Simulation summary

The etch step (*Si)SiF3 + H2O(g) → *SiH + SiF3(OH)(g) (H2O breaking the last Si-Si back bond; once the site has reacted with 2 HF) on H-terminated Si(110) (one H per surface Si atom) (1.25 nm² cell) was studied in r2SCAN+rVV10 (remark: may include the relief of strain in an etched pit), where its zero-point contribution to ΔE_rxn from separated reactants to separated products equals -0.02 eV.